Calculated properties

## CoLuC(0 0 1) [P4₂/mmc], terminated by half a layer of Lu, with CoC beneath
DFT (r2SCAN) results
specific surface energy: 2.4 J m-2

## SnNiF₆(101̄4) [R3̄], terminated by half a layer of F, with half a layer of F and NiSnF₂ beneath
r2SCAN+U results
occupied surface-state level above the bulk VBM: 0.30 eV
unoccupied surface-state depth (Ec − Ess): 0.35 eV
isotropic part of the surface stress tensor (positive for tension): 0.4 N/m

## monoclinic hafnium(IV) oxide, In on the Hf site adjacent to a Cu interstitial
hybrid DFT (HSE06) results
remark: the host may rearrange around In_Hf–Cu_i(-2); the host may rearrange around In_Hf–Cu_i(-3); some electrons of In_Hf–Cu_i(-3) may be the host's own; a lower state of In_Hf–Cu_i(-3) may be missing
triple acceptor level (3−/2−) above Ev: 5.33 eV
triple acceptor level (3−/2−) below Ec: 0.36 eV

## CdMgSi₂P₄(1 1 0) [I4̄], P-terminated, with MgSi beneath, from the bulk band edges
DFT (r2SCAN) results
IP: 5.6 eV

## perovskite-type Rh₃LaB(1 1 0), terminated by 2 Rh, with LaRhB beneath
DFT (r2SCAN) results
vacuum work function: 4.0 eV

## W0.238Mo0.762S2 [P63/mmc], random alloy
hybrid DFT (HSE06) results
computed bandgap energy: 1.5 eV

## HfZrO4 [Pc], La on Hf's site next to Ta on Hf's site, an ordered alloy
hybrid DFT (HSE06) results
remark: some electrons of La_Hf–Ta_Hf(-4) may be the host's own; some electrons of Ta_Hf(-3) may be the host's own
E_bind for La_{Hf}′ + Ta_{Hf}′′′ → (La_{Hf}-Ta_{Hf})′′′′ (energy released on pairing): -0.17 eV

## Cu2ZrTe3 [C2/m], Zr vacancy, in the growth that favours it most
r2SCAN+rVV10 with HSE06 band edges results
charge-state 0 formation energy (EF at the VB maximum): 1.43 eV
charge-state -1 formation energy (EF at the VB maximum): 1.47 eV
charge-state -2 formation energy (EF at the VB maximum): 1.55 eV
charge-state -3 formation energy (EF at the VB maximum): 2.06 eV
charge-state -4 formation energy (EF at the VB maximum): 3.07 eV

## PrCsS₂ [R3̄m], P on the S site
r2SCAN+rVV10 with HSE06 band edges results
remark: further charges may be stable
number of unpaired electrons in the +3 charge state: 0.00
number of unpaired electrons in the 0 charge state: 1
number of unpaired electrons in the -1 charge state: 0.00

## yttrium orthoborate(3 1 0) [Cmcm], terminated by 2 B, with 2 O beneath
DFT (r2SCAN) results
computed Eg,surf: 4.69 eV

## Au₂SrO₄ [I4₁/a], N on the O site, in equilibrium with the phases into which the crystal would decompose
r2SCAN with HSE06 band edges results
charge-state +1 formation energy (EF at the VB maximum): 3.03 eV
charge-state 0 formation energy (EF at the VB maximum): 3.52 eV
charge-state -1 formation energy (EF at the VB maximum): 6.08 eV

## GaGeO3 [P-31m], Ga vacancy
r2SCAN with HSE06 band edges results
number of unpaired electrons in the -2 charge state: 1
number of unpaired electrons in the -3 charge state: 0.00